Simulation summary

amorphous In-Ga-Zn-O (In:Ga:Zn = 2:1:2), Zn atom (bonded to 4 O; to 5 O without the defect; 3.23 Å from the defect) at an O vacancy holding one H (charge +1; as H on metal; the missing O was bonded to 1 In and 2 Ga; nearest metals Ga at 2.1 Å, Ga at 2.4 Å, In at 2.7 Å, Zn at 3.2 Å and Zn at 3.2 Å) by HSE06 on r2SCAN geometries (remark: such values missed their lab check; a learned potential made the glass) => ⁶⁷Zn C_Q -18.7 MHz
underdense amorphous InGaZnO₄ of density 5.53 g/cm³, Zn atom (bonded to 4 O; 3.28 Å from the defect) at an O vacancy (charge 0; the missing O was bonded to 2 In and 1 Ga; nearest metals In at 1.5 Å, In at 2.0 Å, Ga at 2.9 Å, Ga at 3.2 Å and In at 3.2 Å) by HSE06 on r2SCAN geometries (remark: such values missed their lab check; a learned potential made the glass; the sign means little, as η is near 1) => ⁶⁷Zn C_Q -48.3 MHz
amorphous In-Ga-Zn-O (In:Ga:Zn = 1:1:2), Zn atom (bonded to 4 O at 1.91 to 2.06 Å), quenched sample no. 1, free of defects by r2SCAN meta-GGA (remark: such values missed their lab check; a learned potential made the glass) => ⁶⁷Zn C_Q 21.7 MHz, electric-field-gradient (EFG) asymmetry η 0.74
amorphous In-Ga-Zn-O (In:Ga:Zn = 5:1:6), Zn atom (bonded to 4 O at 1.93 to 2.03 Å), quenched sample no. 1, free of defects by r2SCAN with semicore states (remark: such values missed their lab check; a learned potential made the glass) => ⁶⁷Zn C_Q -14.1 MHz
amorphous In-Zn oxide (In:Zn = 1:5), Zn atom (bonded to 4 O; 3.52 Å from the defect) at an O vacancy holding one H (charge -1; as H on metal; the missing O was bonded to 3 In; nearest metals In at 2.1 Å, In at 2.1 Å, In at 2.3 Å, In at 3.5 Å and Zn at 3.5 Å) by LAK on r2SCAN geometries (remark: such values missed their lab check; a learned potential made the glass; it may ionize in a larger cell; metals trap two of the electrons, and in HSE06 such forms are almost never as stable as charge +1) => ⁶⁷Zn C_Q 24.1 MHz
amorphous Ga-Zn-O with Ga:Zn = 1:1, Zn atom (bonded to 4 O; 3.09 Å from the defect) at an O vacancy holding two H (charge 0; as two H on metals; the missing O was bonded to 2 Ga and 2 Zn; nearest metals Ga at 1.9 Å, Zn at 2.3 Å, Zn at 2.7 Å, Zn at 3.0 Å and Ga at 3.0 Å) by r2SCAN meta-GGA (remark: such values missed their lab check; a learned potential made the glass) => ⁶⁷Zn C_Q 15.3 MHz, electric-field-gradient (EFG) asymmetry η 0.50
amorphous In-Ga-Zn-O (In:Ga:Zn = 3:1:2), Zn atom (bonded to 4 O; 3.63 Å from the defect) at an O vacancy holding two H (charge +2; as one H on metal and a hydroxyl; the missing O was bonded to 2 In and 1 Ga; nearest metals In at 2.1 Å, In at 2.4 Å, Ga at 2.4 Å, Ga at 3.2 Å and Zn at 3.5 Å) by LAK on r2SCAN geometries (remark: such values missed their lab check; a learned potential made the glass) => ⁶⁷Zn C_Q 24.9 MHz
amorphous In-Ga-Zn-O (In:Ga:Zn = 4:2:3), Zn atom (bonded to 3 O; to 4 O without the defect; 2.61 Å from the defect) at an O vacancy (charge +2; the missing O was bonded to 2 In and 2 Zn; nearest metals Zn at 2.3 Å, In at 2.5 Å, Zn at 2.6 Å, In at 3.1 Å and In at 3.3 Å) by HSE06 on r2SCAN geometries (remark: such values missed their lab check; a learned potential made the glass) => ⁶⁷Zn C_Q 55.5 MHz
amorphous In-Ga-Zn oxide (In:Ga:Zn = 1:1:4), Zn atom (bonded to 4 O; 3.37 Å from the defect) at an O vacancy (charge 0; the missing O was bonded to 1 Ga and 2 Zn; nearest metals Ga at 1.5 Å, Zn at 1.7 Å, Zn at 1.7 Å, Zn at 3.4 Å and Zn at 3.4 Å) by r2SCAN meta-GGA (remark: such values missed their lab check; a learned potential made the glass) => ⁶⁷Zn C_Q -18.9 MHz, electric-field-gradient (EFG) asymmetry η 0.83
amorphous In-Ga-Zn-O (In:Ga:Zn = 1:3:6), Zn atom (bonded to 4 O; 3.96 Å from the defect) at interstitial H (charge +1; as a hydroxyl; nearest metals Zn at 2.5 Å, In at 2.5 Å, Zn at 2.8 Å, In at 2.8 Å and Zn at 2.8 Å) by LAK on r2SCAN geometries (remark: such values missed their lab check; a learned potential made the glass) => ⁶⁷Zn C_Q 23.6 MHz
amorphous In-Zn-O with In:Zn = 1:3, Zn atom (bonded to 4 O at 1.98 to 2.01 Å), quenched sample no. 4, free of defects by LAK on r2SCAN geometries (remark: such values missed their lab check; a learned potential made the glass) => ⁶⁷Zn C_Q 26.7 MHz
amorphous In-Ga-Zn oxide (In:Ga:Zn = 2:2:1), Zn atom (bonded to 4 O at 1.92 to 2.13 Å), defect-free, quenched sample 8 by r2SCAN with semicore states (remark: such values missed their lab check; a learned potential made the glass) => ⁶⁷Zn C_Q 30.7 MHz
amorphous In-Zn-O with In:Zn = 2:1, Zn atom (bonded to 4 O at 1.97 to 2.07 Å), quenched sample no. 2, free of defects by HSE06 on r2SCAN geometries (remark: such values missed their lab check; a learned potential made the glass) => ⁶⁷Zn C_Q -18.2 MHz
amorphous In-Ga-Zn oxide (In:Ga:Zn = 3:1:1), Zn atom (bonded to 4 O; 3.96 Å from the defect) at interstitial H (charge -1; as H on metal; nearest metals Zn at 1.6 Å, Zn at 1.7 Å, In at 2.6 Å, In at 2.7 Å and In at 3.5 Å) by LAK on r2SCAN geometries (remark: such values missed their lab check; a learned potential made the glass; usually not the lowest form at this charge; includes a lasting rearrangement of the glass) => ⁶⁷Zn C_Q 14.7 MHz
amorphous In-Ga-Zn-O (In:Ga:Zn = 5:1:3), Zn atom (bonded to 4 O; 2.96 Å from the defect) at interstitial H (charge +1; as a hydroxyl; nearest metals Zn at 2.4 Å, In at 2.7 Å, Ga at 2.8 Å, In at 2.8 Å and Zn at 3.0 Å) by r2SCAN meta-GGA (remark: such values missed their lab check; a learned potential made the glass) => ⁶⁷Zn C_Q 17.3 MHz, electric-field-gradient (EFG) asymmetry η 0.21
amorphous Ga-Zn-O with Ga:Zn = 1:5, Zn atom (bonded to 4 O at 1.89 to 2.20 Å), quenched sample no. 2, free of defects by HSE06 on r2SCAN geometries (remark: such values missed their lab check; a learned potential made the glass) => ⁶⁷Zn C_Q 21.3 MHz
amorphous In-Ga-Zn-O (In:Ga:Zn = 4:1:1), Zn atom (bonded to 5 O at 1.97 to 2.28 Å), quenched sample no. 3, free of defects by r2SCAN with semicore states (remark: such values missed their lab check; a learned potential made the glass) => ⁶⁷Zn C_Q 33.4 MHz